crystal	space group	case	theory	remark	result
polar orthorhombic (Pca2_1) Hf0.5Zr0.5O2, Sc on 6.25% of cation sites, compensating O vacancies on 1.56% of O sites, uncompensated O vacancies on 3.12% of O sites	-	zero external stress, single Hf15Zr15Sc2O61 SQS cell, concerted ferroelectric switching via tetragonal geometry	PBEsol	not checked against measurements	transition-state energy for polarization switching, relative to the initial polar state 45.2 meV per formula unit; energy of the polarization-reversed state with respect to the starting state, for a fixed dopant arrangement 11.6 meV per formula unit; Ps = ΔP/2 along the c axis 50.6 μC/cm2
bare (110) face of GaAs	-	surface Ga atom (bonded to 3 As, and to O of the adsorbate; 0.5 Å below the adsorbate-free surface's top heavy atom) beside intact adsorbed MeOH, at a coverage of 0.74/nm²	PBEsol ΔSCF on r2SCAN+rVV10 geometries	its lab check passed, but had no case like this	Ga 2p3/2 binding energy shift relative to the substrate peak 0.17 eV
single Y atom on freestanding monolayer h-BN with one N vacancy	-	adsorption site on approach from below	r2SCAN+rVV10	-	QB(Y) 1.02 e; Hirshfeld spin moment of Y 1.27 μ_B; total magnetic moment 2 μ_B; distance of closest approach between Y and B atoms 2.43 angstrom; distance of closest approach between Y and N atoms 2.57 angstrom
CaF2	Fm-3m	cleavage on the (211) plane, fluorite-type structure, cut between atomic planes 1.11 Å apart, with Ca and F outermost on both sides	r²SCAN	-	unrelaxed separation energy at an opening displacement of 1.4 Å 1.652 J/m2; unrelaxed separation energy at an opening displacement of 1.9 Å 2.065 J/m2; unrelaxed separation energy at an opening displacement of 2.6 Å 2.410 J/m2; unrelaxed separation energy at an opening displacement of 3.6 Å 2.640 J/m2; unrelaxed W_sep at large separation 2.822 J/m2
cubic RuAl	Pm-3m, #221	(3 3 -1) surface plane, off-axis (110), non-reconstructed, step termination of lowest PBEsol energy at midpoint μ, min. coordination 7 at Al, aluminum surplus of 0.5 atoms/period after accounting for bulk and terraces	PBEsol	not checked against measurements	WF 4.70 eV
reaction Ru(EtCp)(dmpd)* + H* → Ru(dmpd)* + EtCpH* on Ru(0001)	-	EtCpH: 1-ethylcyclopentadiene, dmpd: 2,4-dimethylpentadienyl	harmonic transition-state theory on RPBE//rev-vdW-DF2	the path may rise further; only an estimate, as no saddle converged	log10 of the backward rate constant in site⁻¹ s⁻¹ at 300 °C and unit coverages -4.9
AlH(N(CH3)2)(ads) → AlH(ads) + N(CH3)2(ads) on NiAl(110) (Al/Ni-terminated)	-	-	optB88-vdW//rev-vdW-DF2	this method puts whole depositions too far uphill	reaction energy relative to isolated adsorbed species, without coadsorbate interactions 0.79 eV
amorphous indium-zinc oxide (1:5 In:Zn)	-	O atom (bonded to 4 Zn; 3.98 Å from the defect) at an O vacancy holding two H (charge +2; as one H on metal and a hydroxyl; the missing O was bonded to 3 In; nearest metals In at 2.1 Å, In at 2.2 Å, In at 2.9 Å, Zn at 3.5 Å and In at 3.6 Å)	r²SCAN	such values missed their lab check; a learned potential made the glass	electric quadrupole coupling constant C_Q of the O-17 nucleus -1.94 MHz; asymmetry parameter of the nuclear quadrupole interaction 0.65
amorphous InGaZnO4 of low density (5.53 g/cm³)	-	O atom (bonded to 1 In and 2 Ga; 3.58 Å from the defect) at interstitial H (charge -1; as a hydroxyl; nearest metals In at 2.5 Å, In at 2.7 Å, Zn at 2.7 Å, In at 2.7 Å and In at 2.9 Å)	HSE06 on r2SCAN geometries	such values missed their lab check; a learned potential made the glass; metals trap two of the electrons, and in HSE06 such forms are almost never as stable as charge +1; includes a lasting rearrangement of the glass	electric quadrupole coupling constant C_Q of the O-17 nucleus 5.59 MHz
α-quartz SiO2	-	H interstitial adjacent to a substitutional Sn impurity at the Si site, charge 0, spin 1/2, about C1 symmetry, nucleus: O with 1 Si at 1.61 Å and 1 Sn at 1.95 Å, 1.95 Å from the atom with the most spin	DD-PBE0 on HSE06 geometries	-	¹⁷O hyperfine coupling (Axx + Ayy + Azz)/3 -64.9 MHz; anisotropic part b of the ¹⁷O hyperfine interaction (A∥ = a_iso + 2b) -20.4 MHz; CQ(¹⁷O) -4.55 MHz; local spin population from Voronoi analysis 0.115 electrons
an isolated pair of neutral Br and Zr atoms	-	lowest electronic state found, relative to the separate atoms	scalar-relativistic ωB97M-V	not checked against measurements	E_int at R = 0.3 Å 8853.9 eV; E_int at R = 0.35 Å 5940.3 eV; E_int at R = 0.4 Å 4123.0 eV; E_int at R = 0.45 Å 2987.9 eV; E_int at R = 0.5 Å 2199.2 eV; E_int at R = 0.6 Å 1171.1 eV
CaF2-type CoSi2	-	Co vacancy adjacent to a substitutional Zn impurity at the Co site, most stable configuration on the diffusion path	PBEsol	not checked against measurements	lowest eigenvalue of the elastic dipole tensor (positive for lattice expansion) 1.2 eV; intermediate principal elastic dipole component (sign convention: positive = expansive) 3.2 eV; maximum eigenvalue of the elastic dipole tensor Pij (positive = expansive) 3.6 eV
vapor-phase ZnCl(NiPr2) splitting into neutral ZnCl and NiPr2 fragments	-	-	r2SCAN-D4//ωB97X-D3(BJ)	not checked against measurements	bond dissociation energy at 0 K 2.84 eV
the reaction IrO* → Ir* + O* on Ir(211)	-	-	harmonic transition-state theory on optB88-vdW//rev-vdW-DF2	the same calculation in rev-vdW-DF2 missed its lab check on barriers; the barrier may be too low, as DFT didn't follow the whole path	log10(kf/s⁻¹) at 200 °C 0.9; log10(kf/s⁻¹) at 300 °C 2.9; log10(kf/s⁻¹) at 400 °C 4.3; log10 of the backward rate constant in site⁻¹ s⁻¹ at 300 °C and unit coverages 3.9
tetragonal perovskite PbTiO3	-	substitutional Cu impurity at the Pb site	DD-RSH-CAM	less sure for a partly filled d or f shell; this method missed its lab check	(0/-) acceptor level above the valence band 3.25 eV; (0/-) acceptor level below the conduction band 0.63 eV
m-HfO2 (001) slab in vacuum (P21/c, 6 cation layers)	-	2×1 cell, bare, doped with 2 Al for Hf and 1 O vacancy per 53 Å² cell, dopants in the outermost cation layer	r2SCAN+rVV10	not checked against measurements	mean effective coordination number (ECoN) of Al 4.3; mean distance from Al to its bonded neighbours 1.833 angstrom; average Bader charge of Al 2.49 e; minimum distance between aluminum atoms 3.71 angstrom; separation of the closest Al–V_O pair 2.55 angstrom; avg. bond-vector change (far from dopants) 0.01 angstrom
initially bare MgO(100), after adsorbing 5.7 HF per nm²	-	1.41 nm² cell	r2SCAN+rVV10	a rebuilt layer, which a real surface needn't reach; from a provisional projection	⟨ICOHP⟩ of intact Mg–O back bonds before modification (lifted surface Mg bearing 2 added F) -1.41 eV; post-modification average ICOHP of the intact back-bonds to O from a raised surface Mg coordinated to 2 added F -1.57 eV
ferroelectric LiNbO3	R3c	Hf on Nb's site	r2SCAN with HSE06 band edges	a further charge may be stable; this method missed its lab check	highest stable defect charge state 3 e; minimum stable charge state -1 e
gas-phase reaction SiMe3(NHSiMe3) + HF → SiMe3F + SiMe3(NH2)	-	-	transition-state theory on ωB97M(2)//PBE0-D3(BJ)	not checked against measurements; the barrier from the reactants' complex may be much higher	log10 of the effective first-order rate constant in s⁻¹ for 100 Pa of coreactant at 200 °C -3.3; log10 of the effective first-order rate constant in s⁻¹ for 100 Pa of coreactant at 300 °C -2.4; log10 of the effective first-order rate constant in s⁻¹ for 100 Pa of coreactant at 400 °C -1.7
silicon atom in place of scandium at the Σ5 [001](310) symmetric tilt grain boundary in L12 Al3Sc	-	one solute per 1.06 nm² of boundary area	r²SCAN	not checked against measurements	impurity segregation energy at the most favourable site with respect to a substitutional lattice site in bulk Al3Sc (negative = exothermic) -1.41 eV
gas-phase dissociation SrMe2⁻ → SrMe⁻ + CH3	-	-	ωB97M-V//ωB97X-D3(BJ)	not checked against measurements	dissociation energy at 0 K 1.78 eV
H-covered Si(001)-2×1, with one C atom just under the site	-	reaction Ge2H6(g) + H* → GeH3* + GeH4(g) (exchange with a surface group; the molecule's Ge atom gives one of its own H atoms to the leaving group, and takes the surface's) at a surface Si atom, lateral cell area of 2.36 nm²	HSE06-D3(BJ)//r2SCAN+rVV10	not checked against measurements	activation energy with respect to the adsorbed reactant 1.66 eV; transition state energy with respect to the isolated reactants 1.14 eV; reverse barrier from the adsorbed products 1.60 eV; overall activation energy, largest rise from any state to a later one, with desorption included 1.66 eV
homogeneous gas reaction Zn(CH3)2 + H → Zn(CH2)(CH3) + H2 (abstraction by H)	-	-	CCSD(T)//ωB97X-D3(BJ)	-	ΔrH(298 K) -15.5 kJ/mol
amorphous In-Zn oxide (In:Zn = 1:1)	-	Zn atom (bonded to 4 O; 3.30 Å from the defect) at an O vacancy (charge +2; the missing O was bonded to 3 In; nearest metals In at 1.9 Å, In at 2.1 Å, In at 2.6 Å, Zn at 2.9 Å and Zn at 3.3 Å)	HSE06 on r2SCAN geometries	such values missed their lab check; a learned potential made the glass; the sign means little, as η is near 1	electric quadrupole interaction constant C_Q(⁶⁷Zn) 15.7 MHz